CaFeGe2O6 (space group C2/c) by r2SCAN+U → elastic tensor component C<sub>11</sub> 205 GPa, elastic tensor component C<sub>12</sub> 80.1 GPa, elastic tensor component C<sub>13</sub> 75.4 GPa, elastic tensor component C<sub>22</sub> 139 GPa, elastic tensor component C<sub>23</sub> 67.7 GPa, elastic tensor component C<sub>33</sub> 214 GPa
Na4US5 (space group I4/m) by r²SCAN → U 6d electron count per atom (filled states) 2.9, U 5f electron count per atom (filled states) 2.8, DOS-weighted average of E − E<sub>VBM</sub> over occupied U 5f states -1.08 eV, S 3p electron count per atom (filled states) 4.7, DOS-weighted average of E − E<sub>VBM</sub> over occupied S 3p states -1.47 eV
Fe13 Pr6 Sn1 (space group I4/mcm, #140) by r²SCAN → formation energy per atom -0.08 eV atom⁻¹
Cd1 Cl6 Fe1 Rb2 (space group C2/m, #12) by r2SCAN+U+rVV10 → Rb 4p electron count per atom (filled states) 6.0, DOS-weighted average of E − E<sub>VBM</sub> over occupied Rb 4p states -9.52 eV, Cd 4d electron count per atom (filled states) 10, DOS-weighted average of E − E<sub>VBM</sub> over occupied Cd 4d states -7.55 eV, Fe 3d electron count per atom (filled states) 6.2, DOS-weighted average of E − E<sub>VBM</sub> over occupied Fe 3d states -3.46 eV